Calculated properties

When aqueous-phase C7H6NO4⁺ (singlet, protonated at carboxyl O ×2 and ring N; ligand, in any protonation state: dipicolinate) is calculated with B3LYP-D4/C-PCM with 12 explicit outer waters, the average number of HBs donated to the outer solvating waters is 3 and the average number of hydrogen bonds accepted from outer-sphere water molecules is 2. When the C8H5O4⁻ anion in water (singlet, protonated at carboxyl O; ligand, in any protonation state: phthalate) is calculated with B3LYP-D4/C-PCM with 12 explicit outer waters, the average number of HBs donated to the outer solvating waters is 1 and the average number of hydrogen bonds accepted from outer-sphere water molecules is 5.3.